First-principles data

Task: estimate the MACE-MPA-0+D3(BJ) (machine-learned potential) result for wurtzite CdSe in P63mc, No. 186 (uniaxial strain ∥ [11-20]: -1.5%) (remark: without LO-TO splitting).
Answer: highest Γ-point phonon frequency 176 cm⁻¹